We ran r2SCAN on tetragonal B2Co2Mo (I4/mmm) and found that its ab-plane electron-phonon resistivity at 300 K is 32.13 μΩ cm, its c-axis electron-phonon resistivity at 300 K is 11.14 μΩ cm, its total EPC strength λ is 0.477 and its electron mean free path at 300 K is 4.374 nm.